compound & theory & remark & thermochemical threshold E$_{th}$(0 K) [eV] \\
\hline
gas-phase EI fragmentation W(O)H2 + e⁻ → [WH2]⁺ (rearrangement ion) + O + 2e⁻ & CCSD(T)//ωB97X-D3(BJ) & not checked against measurements; a large triples correction & 15.86 \\